## Pt4Ir4Rb4Ge3SiAs4 in P4mm
DFT-r2SCAN results
magnetic moment per atom: 0.00 μB per atom

## Ga2MgSiN4 in Pmn21
r²SCAN+rVV10 results
magnetic moment per atom: 0.00 μB per atom

## NiNb in R-3m
DFT-r2SCAN results
remark: the magnetic order is undecided
magnetic moment per atom: 0.00 μB per atom

## Mn7Co16OsSi8 in Fm-3m
DFT-r2SCAN results
magnetic moment per atom: 1.28 μB per atom

## Zr3TaN2 in Cmcm
DFT-r2SCAN results
magnetic moment per atom: 0.00 μB per atom

## Au5Cu3Pt6PdRu6 in Cm
DFT-r2SCAN results
magnetic moment per atom: 0.00 μB per atom

## NiAs2 in Pbca
DFT-r2SCAN results
magnetic moment per atom: 0.00 μB per atom

## GaHg8Ge2AsTe16 in P-4
r²SCAN+rVV10 results
magnetic moment per atom: 0.00 μB per atom

## Zn4MgTe5 in P3m1
r²SCAN+rVV10 results
magnetic moment per atom: 0.00 μB per atom

## Bi5AgLa6 in C2/m
DFT-r2SCAN results
magnetic moment per atom: 0.00 μB per atom

## Ni12Ge3Te2 in I4mm
r²SCAN+rVV10 results
magnetic moment per atom: 0.00 μB per atom

## Co3Zn2Ga3 in C2/m
r²SCAN+rVV10 results
magnetic moment per atom: 0.00 μB per atom